Computed values

compound  symmetry  system  theory  remark  result
a-Ga<sub>2</sub>O<sub>3</sub>  -  Ga atom (bonded to 4 O; 2.48 Å from the defect) at interstitial H (charge +1; as a hydroxyl; nearest metals Ga at 2.5 Å, Ga at 2.6 Å, Ga at 2.9 Å, Ga at 3.0 Å and Ga at 3.3 Å)  HSE06 on r2SCAN geometries  such values missed their lab check; a learned potential made the glass  ⁷¹Ga quadrupole coupling constant (C_Q) 22.3 MHz
loss of one H atom from adsorbed CHNH<sub>2</sub> to the Mo(321) surface, leaving CNH<sub>2</sub>* and H*  -  -  RPBE//rev-vdW-DF2  -  activation barrier relative to the adsorbed reactant 0.62 eV
TaMoN  P4/nmm, #129  r2SCAN lattice parameters and atomic positions  r2SCAN+SOC  the lattice has imaginary phonons at 295 K in one or more functionals  average Fermi velocity 8.11 ×10⁵ m/s
amorphous Si2N2O  -  reaction Si-O + H2 → Si-H + H-O of one molecule with one Si-O bond, at one 1.65 Å bond picked as typical, with the attacked Si bonded to 1 O and 3 N, and the leaving O to 2 Si at an angle of 115° to the bond, at the transition state  r2SCAN+rVV10  a learned potential made the glass  Bader charge on the attacked Si atom 3.05 e; Bader charge of the leaving oxygen -1.56 e; net Bader charge on the reacting molecule's attacking H -0.64 e; Bader effective charge of the H atom that undergoes transfer 0.59 e
a-InGaO (In:Ga = 1:5)  -  O atom (bonded to 1 In and 2 Ga; 2.70 Å from the defect) at an O vacancy (charge 0; the missing O was bonded to 3 Ga; nearest metals Ga at 1.5 Å, Ga at 1.6 Å, Ga at 2.2 Å, Ga at 3.5 Å and Ga at 3.9 Å)  LAK on r2SCAN geometries  such values missed their lab check; a learned potential made the glass  C_Q(¹⁷O) 5.28 MHz
gas-phase dissociative electron attachment e⁻ + SiEt(OMe)3 → Si(OMe)3⁻ + C2H5  -  -  ωB97M-V//ωB97X-D3(BJ)  not checked against measurements  0 K thermochemical threshold energy 2.50 eV
the reaction Mo(NH3)Cl2* → Mo(NH2)Cl2* + H* on Mo/N-terminated β-Mo2N(001)  -  -  harmonic transition-state theory on optB88-vdW//rev-vdW-DF2  the same calculation in rev-vdW-DF2 missed its lab check on barriers; a much lower path may exist  log10 of the forward rate constant in s⁻¹ at 200 °C 0.2; log10 of the forward rate constant in s⁻¹ at 300 °C 2.4; log10 of the forward rate constant in s⁻¹ at 400 °C 3.9; log10 of the backward rate constant in site⁻¹ s⁻¹ at 300 °C and unit coverages -1.8
gaseous Zr(CF3)Cl3  -  name: trichloro(trifluoromethyl)zirconium  PBE0-D3(BJ)//ωB97X-D3(BJ)  not checked against measurements  VIE 10.97 eV; adiabatic ionisation potential (AIP) for forming the rearranged cation 9.50 eV; vertical electron affinity 1.51 eV; EA (adiabatic) 1.98 eV; anion vertical detachment energy 2.52 eV
amorphous SiO2 with 4.1 OH per nm²  -  tetrakis(dimethylamido)zirconium adsorbed on a full inhibitor layer of acetic acid (bound by AcOH + OH* → C2H3O2* + H2O; 3.4 per nm²), less one molecule per cell,, 1.45 nm² cell  transition-state theory on HSE06-D3(BJ)//r2SCAN+rVV10  not checked against measurements; one patch of a glass that a learned potential made; the slab has a lower form; with estimated vibrations  decadic logarithm of the molecular desorption rate constant in s⁻¹ at 150 °C 12.7
R3m InGaZnO<sub>4</sub> with 11.1% of the Ga atoms replaced by Ta (1.4×10²¹ cm⁻³)  -  non-SOC calculation, crystal with distinct Ga and Zn layers, ordered array of charge-neutral dopants, undoped lattice constants from r2SCAN  HSE06 on r2SCAN geometries  not checked against measurements  scattering potential of the dopant for conduction electrons (product of cell volume and r.m.s. matrix element, wave vector change 0.73 Å⁻¹, 1.51 eV from the band edge) 57 eV Å³
wurtzite AlN  P63mc  P on N's site, charge +3, spin 1/2, about C1 symmetry, nucleus: Al with 3 N at 1.82 to 1.87 Å and 1 P at 2.22 Å, 2.22 Å from the atom with the most spin  DD-PBE0 on HSE06 geometries  a lower, rearranged state exists  quadrupole coupling constant C<sub>Q</sub>(²⁷Al) 11.0 MHz; Voronoi spin population of the atom 0.001 electrons
loss of one H atom from adsorbed CHC to the Rh(211) surface, leaving C2* and H*  -  -  harmonic transition-state theory on RPBE//rev-vdW-DF2  -  log10 of the forward rate constant in s⁻¹ at 200 °C 2.5; log10 of the forward rate constant in s⁻¹ at 300 °C 4.5; log10 of the forward rate constant in s⁻¹ at 400 °C 5.8; log10 of the backward rate constant in site⁻¹ s⁻¹ at 300 °C and unit coverages 7.3